Simulation summary

With r²SCAN+rVV10 on rescaled PBEsol geometries, we obtain for a kink in a step parallel to the [011] direction on the (100) facet of Rh in Fm-3m (using the kinked (11 -2 1) surface without reconstruction, kink separation 8.0 Å, terraces of width 9.8 Å) (remark: this method missed its lab check; not converged with the slab's thickness or the k-mesh) a formation energy per kink of 211 meV, an inverse linear density of thermal kinks estimated at 25 °C with no kink–kink interaction of 480 nm, an inverse linear density of thermal kinks estimated at 200 °C with no kink–kink interaction of 24 nm and an inverse linear density of thermal kinks estimated at 400 °C with no kink–kink interaction of 5.3 nm.